Simulation summary

- gas-phase dissociative ionization e⁻ + Si(NMe2)(OMe)2 → Si(NMe2)(OMe) + OCH3⁺ (rearranged) + 2 e⁻: CCSD(T)//ωB97X-D3(BJ) (remark: not checked against measurements) thermochemical threshold at 0 K 9.92 eV